Task: estimate the HSE06 on r²SCAN geometries result for the nearest metal to an H on metal at interstitial H (charge -1) in a-InGaZnO4 (cooling rate 3 K/ps) (remark: such values missed their lab check; a learned potential made the glass; some sites include a lasting rearrangement of the glass; most sites probably have a lower form).
Answer: magnitude of the ⁷¹Ga quadrupole coupling constant C_Q, averaged over 7 sites where the metal is Ga 14.5 MHz, magnitude of the weakest ⁷¹Ga NMR quadrupolar coupling C_Q among 7 such Ga sites 7.2 MHz, ⁷¹Ga nuclear quadrupole coupling constant C_Q (largest absolute value, 7 sites with Ga in that position) 27.9 MHz and 1σ width of the distribution of ⁷¹Ga quadrupolar coupling magnitudes C_Q over 7 sites where that atom is gallium 7.4 MHz

Task: estimate the DFT (r2SCAN) result for the nearest metal to an H on metal at an O vacancy holding one H (charge -1; with two electrons trapped on metals) in amorphous GaZnO_x (Ga/Zn = 1/2) (remark: such values missed their lab check; a learned potential made the glass; some sites may ionize in a larger cell; some sites include a lasting rearrangement of the glass; most sites are probably less stable than at charge +1).
Answer: ⁷¹Ga nuclear quadrupole coupling constant C_Q (largest absolute value, 10 sites with Ga in that position) 28.5 MHz and 1σ width of the distribution of ⁷¹Ga quadrupolar coupling magnitudes C_Q over 10 sites where that atom is gallium 6.3 MHz

Task: estimate the DFT (r2SCAN) result for the nearest metal to an H on metal at an O vacancy holding one H (charge -1; with two electrons trapped on metals) in a-In–Ga–Zn–O with cation ratio In:Ga:Zn = 3:1:1 (remark: such values missed their lab check; a learned potential made the glass; most sites may ionize in a larger cell; some sites include a lasting rearrangement of the glass; most sites are probably less stable than at charge +1).
Answer: magnitude of the ⁷¹Ga quadrupole coupling constant C_Q, averaged over 5 sites where the metal is Ga 17.6 MHz, magnitude of the weakest ⁷¹Ga NMR quadrupolar coupling C_Q among 5 such Ga sites 13.0 MHz, ⁷¹Ga nuclear quadrupole coupling constant C_Q (largest absolute value, 5 sites with Ga in that position) 25.3 MHz and 1σ width of the distribution of ⁷¹Ga quadrupolar coupling magnitudes C_Q over 5 sites where that atom is gallium 4.9 MHz

Q: What does LAK on r²SCAN geometries give for the nearest metal to an H on metal at an O vacancy holding one H (charge -1; with two electrons trapped on metals) in a-In–Ga–Zn–O with cation ratio In:Ga:Zn = 1:2:1 (remark: such values missed their lab check; a learned potential made the glass; some sites may ionize in a larger cell; some sites aren't minima in HSE06; some sites include a lasting rearrangement of the glass; most sites are probably less stable than at charge +1)?
A: The magnitude of the ⁷¹Ga quadrupole coupling constant C_Q, averaged over 15 sites where the metal is Ga is 19.6 MHz, the magnitude of the weakest ⁷¹Ga NMR quadrupolar coupling C_Q among 15 such Ga sites is 7.9 MHz, the ⁷¹Ga nuclear quadrupole coupling constant C_Q (largest absolute value, 15 sites with Ga in that position) is 34.2 MHz, the 1σ width of the distribution of ⁷¹Ga quadrupolar coupling magnitudes C_Q over 15 sites where that atom is gallium is 7.5 MHz, the average absolute C_Q of ⁷¹Ga, 9 sites with 3 O and 1 H neighbours is 21.3 MHz and the average absolute C_Q of ⁷¹Ga, 6 sites with 4 O and 1 H neighbours is 17.0 MHz.

Q: What does LAK on r²SCAN geometries give for the metal atom (of those within 4 Å) whose 1s level changes most at interstitial H (charge +1) in amorphous InGaO_x (In/Ga = 1/5) (remark: such values missed their lab check; a learned potential made the glass; some sites include a lasting rearrangement of the glass)?
A: The magnitude of the ⁷¹Ga quadrupole coupling constant C_Q, averaged over 24 sites where the metal is Ga is 19.1 MHz, the magnitude of the weakest ⁷¹Ga NMR quadrupolar coupling C_Q among 24 such Ga sites is 3.4 MHz, the ⁷¹Ga nuclear quadrupole coupling constant C_Q (largest absolute value, 24 sites with Ga in that position) is 31.0 MHz, the 1σ width of the distribution of ⁷¹Ga quadrupolar coupling magnitudes C_Q over 24 sites where that atom is gallium is 6.8 MHz, the mean abs. C_Q(⁷¹Ga), 16 GaO_4 sites is 18.9 MHz and the mean abs. C_Q(⁷¹Ga), 6 GaO_5 sites is 17.0 MHz.

Q: What does HSE06 on r²SCAN geometries give for the metal atom (of those within 4 Å) whose 1s level changes most at interstitial H (charge +1) in amorphous In-Ga-Zn oxide (In:Ga:Zn = 2:1:3) (remark: such values missed their lab check; a learned potential made the glass; some sites include a lasting rearrangement of the glass)?
A: The magnitude of the ⁷¹Ga quadrupole coupling constant C_Q, averaged over 4 sites where the metal is Ga is 25.9 MHz, the magnitude of the weakest ⁷¹Ga NMR quadrupolar coupling C_Q among 4 such Ga sites is 21.2 MHz, the ⁷¹Ga nuclear quadrupole coupling constant C_Q (largest absolute value, 4 sites with Ga in that position) is 27.9 MHz and the 1σ width of the distribution of ⁷¹Ga quadrupolar coupling magnitudes C_Q over 4 sites where that atom is gallium is 3.2 MHz.

Task: estimate the DFT (r2SCAN) result for the nearest metal to an H on metal at an O vacancy holding one H (charge +1) in amorphous In-Ga-Zn oxide (In:Ga:Zn = 10:1:1) (remark: such values missed their lab check; a learned potential made the glass; some sites aren't minima in HSE06).
Answer: magnitude of the ⁷¹Ga quadrupole coupling constant C_Q, averaged over 6 sites where the metal is Ga 12.4 MHz, magnitude of the weakest ⁷¹Ga NMR quadrupolar coupling C_Q among 6 such Ga sites 6.7 MHz, ⁷¹Ga nuclear quadrupole coupling constant C_Q (largest absolute value, 6 sites with Ga in that position) 18.9 MHz and 1σ width of the distribution of ⁷¹Ga quadrupolar coupling magnitudes C_Q over 6 sites where that atom is gallium 5.1 MHz